Q: What does DFT (PBEsol) give for Y3Fe2In (P4/mmm)?
A: The magnetic moment per atom is 0.47 μB/atom.

Q: What does DFT (r2SCAN) give for Cd3Sb2 (P-3m1) (on the lattice of In3Sb2)?
A: The average nearest-neighbor distance ⟨dNN⟩ is 3.054 Å and the avg. 1NN shell distance (Cd site) is 3.143 Å.

Task: estimate the DFT-LDA result for Zn2Sn2Bi3As (C2).
Answer: formation energy 0.05 eV per atom

Task: estimate the DFT (PBEsol) result for Ti4AuIn3 (P4/mmm) (on the lattice of Zr4AuIn3) (remark: doubtful).
Answer: electron-phonon coupling parameter 0.350

Q: What does DD-RSH-CAM give for NaLuBi2O6 (R3)?
A: The computed minimum direct energy gap is 2.301 eV.

Q: What does DFT-LDA give for hcp aluminium (+1.2% shear strain between [1-100] and [0001])?
A: The frequency of the lowest Γ-point optical mode (negative values denote imaginary frequencies) is 153.4 cm-1.

Task: estimate the DFT (r2SCAN) result for Ga3AlPN3 (Pm) (+1.6% uniaxial strain along [100]).
Answer: unit cell dimension a 5.513 Å, b lattice parameter 3.313 Å, lattice constant c 5.783 Å, mass density 4.861 g/cm3, average nearest-neighbor distance ⟨dNN⟩ 1.999 Å and shortest center-to-vertex distance in the P coordination polyhedron 2.213 Å

Q: What does HSE06+D3 give for PbBrI (R-3m) (at 3 GPa)?
A: The volume change is -14.71 %.

Task: estimate the optB88-vdW result for aurous iodide (AuI) (Cmme).
Answer: frequency of the lowest Γ-point optical mode (negative values denote imaginary frequencies) 31.52 cm-1

Task: estimate the MACE-MPA-0 (machine-learned potential) result for BSiSbN4 (R3).
Answer: frequency of the lowest Γ-point optical mode (negative values denote imaginary frequencies) 65.17 cm-1

Q: What does DFT (PBEsol) give for MgZnSi (F-43m)?
A: The cell volume per atom is 18.4 Å³ per atom.

Q: What does DD-r2SCANH give for Rb2LiAsF6 (Fm-3m)?
A: The computed E_gap is 8.28 eV.

Task: estimate the DFT (r2SCAN) result for hexagonal diamond elemental silicon (P6_3/mmc) (+1% uniaxial strain along [0001]).
Answer: mean transverse strain ε_trans -0.134 %

Task: estimate the PET-OMAD-S (machine-learned potential) result for magnesium boronitride (Mg3BN3) (P4/mmm) (+2.4% shear strain between [110] and [001]).
Answer: strain-induced change in total energy 0.759 meV per atom and shear stress 0.931 GPa

Task: estimate the r2SCAN+D3(BJ)-ATM result for Hf2Pt2GeSn (R3m) (remark: without LO-TO splitting).
Answer: highest phonon wavenumber at q = 0 (without LO–TO splitting) 193 cm-1

Task: estimate the r2SCAN+rVV10 result for CdCrF6 (R-3) (on the lattice of ZnCrF6).
Answer: computed E_gap 0.59 eV

Q: What does DFT (PBEsol) give for Fe5NiGa2 (I4/mmm) (-3% biaxial strain in the (100) plane, other dimensions held)?
A: The magnetic moment per atom is 1.37 μB/atom.

Task: estimate the DFT (r2SCAN) result for Ag2ZnGeS4 (I-42m).
Answer: orientationally averaged effective hole mass (harmonic average) 0.399 m_0

Q: What does hybrid DFT (HSE06) give for ZrWIr6 (P4/mmm)?
A: The computed E_gap is 0.00 eV.

Task: estimate the PET-OMAD-S (machine-learned potential) result for Sr3Cu2Mg2P4 (P-3m1).
Answer: shear modulus (VRH average) 43.47 GPa, Young's modulus (Voigt–Reuss–Hill average) 105.4 GPa, elastic stiffness coefficient c11 129.6 GPa, elastic stiffness coefficient c12 36.05 GPa, elastic stiffness coefficient c13 32.70 GPa and elastic stiffness coefficient c33 93.84 GPa

Task: estimate the DFT (PBEsol) result for Ta2MoSi (Ama2) (remark: doubtful: the average over energy may be far from the value at the Fermi level itself, and can even change the other way).
Answer: density of states within about 0.2 eV of the Fermi energy 0.514 states/eV per atom

Q: What does DFT (r2SCAN) give for InAlO3 (R3m) (-3.6% biaxial strain in the (11-20) plane)?
A: The strain-induced change in total energy is 29.09 meV per atom and the mean biaxial stress (tension positive) is -11.37 GPa.

Q: What does HSE06+D3(BJ) give for TeOBr2 (Pca2_1) (remark: doubtful: it relaxed to a cell whose proportions differ from the given one's by over 8%)?
A: The frequency of the lowest Γ-point optical mode (negative values denote imaginary frequencies) is 18.79 cm-1.

Q: What does DFT (r2SCAN) give for alpha-titanium (P6_3/mmc) (+3% shear strain between [11-20] and [1-100])?
A: The frequency of the lowest Γ-point optical mode (negative values denote imaginary frequencies) is 144.1 cm-1.